First-principles data

PBEsol gives the Ta$_2$Os$_5$GeB$_2$ (110) surface [P4/mbm, tetragonal] a surface energy γ of 2.9 J/m^2.